MgGaSiN3 (Cc) | an optimally tuned hybrid (PBE-based, with a spin-orbit correction) | calculated energy difference ΔEg between the smallest direct and fundamental band gaps using the optimally tuned (OT) hybrid: 0.15 eV